Calculated properties

compound	system	theory	remark	result
RhF₆* → RhF₅* + F* on Rh(111) precovered with 6.0 CH₃/nm²	1.01 nm² cell	harmonic transition-state theory on RPBE//rev-vdW-DF2	the search may have missed a lower arrangement of the layer; may be too fast, as any rise to the separated fragments isn't counted	log10 of the forward rate constant in s⁻¹ (200 °C) 2.8; log10 of the forward rate constant in s⁻¹ (300 °C) 4.5; log10 of the forward rate constant in s⁻¹ (400 °C) 5.7
reaction AlH3(N(CH3)3)* → AlH2(N(CH3)3)* + H* on Ru(0001) precovered with 3.1 Me-amd per nm²	1.59 nm² cell, Me-amd: N,N'-dimethylacetamidinate	harmonic transition-state theory on RPBE//rev-vdW-DF2	may be too fast, as any rise to the separated fragments isn't counted; the reactant is unbound in this method, so this means little	log10 of the forward rate constant in s⁻¹ (200 °C) 12.0; log10 of the forward rate constant in s⁻¹ (300 °C) 12.3; log10 of the forward rate constant in s⁻¹ (400 °C) 12.5
the reaction Ir(hfac)(CO)* → Ir(CO)* + hfac* on Ir(100)	hfac: hexafluoroacetylacetonate	harmonic transition-state theory on RPBE//rev-vdW-DF2	a bond is so stretched that an adsorbate may be little more than its pieces; the barrier may be too low, as DFT didn't follow the whole path	log10 of the forward rate constant in s⁻¹ (200 °C) 4.9; log10 of the forward rate constant in s⁻¹ (300 °C) 6.2; log10 of the forward rate constant in s⁻¹ (400 °C) 7.2
NH₃(ads) → NH₂(ads) + H(ads) on acetylacetonate-covered Mo(110) (2.3 ligands/nm²)	1.75 nm² cell, acac: acetylacetonate	harmonic transition-state theory on r²SCAN+rVV10//rev-vdW-DF2	the same calculation in rev-vdW-DF2 missed its lab check on clean surfaces' barriers; the layer has a lower arrangement that the search missed	log10 of the forward rate constant in s⁻¹ (200 °C) 8.5; log10 of the forward rate constant in s⁻¹ (300 °C) 9.2; log10 of the forward rate constant in s⁻¹ (400 °C) 9.8
reaction Al(Me-amd)(C2H5)* → Al(Me-amd)* + C2H5* on Al/Cu-terminated θ-CuAl2(101)	Me-amd: N,N'-dimethylacetamidinate	harmonic transition-state theory on optB88-vdW//rev-vdW-DF2	the same calculation in rev-vdW-DF2 missed its lab check on barriers	log10 of the forward rate constant in s⁻¹ (200 °C) 5.7; log10 of the forward rate constant in s⁻¹ (300 °C) 7.0; log10 of the forward rate constant in s⁻¹ (400 °C) 7.9; log10 of the backward rate constant in s⁻¹ (300 °C, per site at unit coverages) 9.7
elementary step cyclo[C(CH₃)CH₂CH₂CH₂CH]* → cyclo[C(CH₃)CH₂CH₂CHCH]* + H* on the Hf/N-terminated HfN(100) surface	-	harmonic transition-state theory on rev-vdW-DF2	this method missed its lab check on barriers	log10 of the forward rate constant in s⁻¹ (200 °C) 5.5; log10 of the forward rate constant in s⁻¹ (300 °C) 6.9; log10 of the forward rate constant in s⁻¹ (400 °C) 7.8; log10 of the backward rate constant in s⁻¹ (300 °C, per site at unit coverages) 3.6; log10 of the reaction probability per collision from the gas (300 °C) -2.0
reaction MoBr₄* + H* → MoBr₃* + HBr* on Si-terminated Mo₅Si₃(110)	-	harmonic transition-state theory on RPBE//rev-vdW-DF2	the path's real top is probably higher; only an estimate, as no saddle converged	log10 of the forward rate constant in s⁻¹ (200 °C, per site at unit coverages) -9.4; log10 of the forward rate constant in s⁻¹ (300 °C, per site at unit coverages) -5.1; log10 of the forward rate constant in s⁻¹ (400 °C, per site at unit coverages) -2.0; log10 of the backward rate constant in s⁻¹ (300 °C, per site at unit coverages) -7.4
the reaction Co(CO)3(NO)* → Co(CO)3* + NO* on Si-terminated CoSi2(111) precovered with 5.4 Co per nm²	1.12 nm² cell	harmonic transition-state theory on r²SCAN+rVV10//rev-vdW-DF2	the same calculation in rev-vdW-DF2 missed its lab check on clean surfaces' barriers; may include the slab's own magnetism; an adsorbed state may be short-lived; it may split as it lands; may be too fast, as any rise to the separated fragments isn't counted	log10 of the forward rate constant in s⁻¹ (200 °C) 6.3; log10 of the forward rate constant in s⁻¹ (300 °C) 7.6; log10 of the forward rate constant in s⁻¹ (400 °C) 8.4
TiSi₂(111) surface reaction Si₃H₈* → SiH₃SiHSiH₃* + H* (C54 structure, Si-terminated slab, 5.9 at./nm² of preadsorbed I)	1.36 nm² cell	harmonic transition-state theory on optB88-vdW//rev-vdW-DF2	the same calculation in rev-vdW-DF2 missed its lab check on clean surfaces' barriers; it may split as it lands; the layer has a lower arrangement that the search missed	log10 of the forward rate constant in s⁻¹ (200 °C) -1.5; log10 of the forward rate constant in s⁻¹ (300 °C) 0.7; log10 of the forward rate constant in s⁻¹ (400 °C) 2.3
the reaction Ni(tmeda)Cl2* + Al(CH3)2* → Ni(tmeda)Cl* + Al(CH3)2Cl* on Al-terminated NiAl(100)	tmeda: tetramethylethylenediamine	harmonic transition-state theory on rev-vdW-DF2	this method missed its lab check on barriers; the barrier may be far too high, as the path may not begin at the reactant's lowest pose; only an estimate, as no saddle converged	log10 of the forward rate constant in s⁻¹ (200 °C, per site at unit coverages) 3.6; log10 of the forward rate constant in s⁻¹ (300 °C, per site at unit coverages) 5.3; log10 of the forward rate constant in s⁻¹ (400 °C, per site at unit coverages) 6.5; log10 of the backward rate constant in s⁻¹ (300 °C, per site at unit coverages) 4.5
the reaction Si2Cl6* → SiCl2SiCl3* + Cl* on Si-terminated tetragonal MoSi2(112) precovered with 4.8 Br per nm²	1.24 nm² cell	harmonic transition-state theory on r²SCAN+rVV10//rev-vdW-DF2	the same calculation in rev-vdW-DF2 missed its lab check on clean surfaces' barriers; the surface itself rearranges; the layer rearranges into a higher form than its reference, and a lower one may exist; the saddle is mainly another motion than the bond's breaking; may be too fast, as any rise to the separated fragments isn't counted	log10 of the forward rate constant in s⁻¹ (200 °C) -7.1; log10 of the forward rate constant in s⁻¹ (300 °C) -3.8; log10 of the forward rate constant in s⁻¹ (400 °C) -1.5; log10 of the reaction probability per collision from the gas (300 °C, if the layer doesn't block it) -17.4
hydrogen transfer from SiH₂Cl₂* to the Sc/Si-terminated ScSi(010) surface (c < a < b axis convention) to give SiHCl₂* and H*	-	harmonic transition-state theory on rev-vdW-DF2	this method missed its lab check on barriers; a much lower path may exist; it probably has a faster way to split; DFT didn't follow the whole path; a reactant or product has no intact minimum	log10 of the forward rate constant in s⁻¹ (200 °C) -4.4; log10 of the forward rate constant in s⁻¹ (300 °C) -1.4; log10 of the forward rate constant in s⁻¹ (400 °C) 0.7; log10 of the reaction probability per collision from the gas (300 °C) 0.0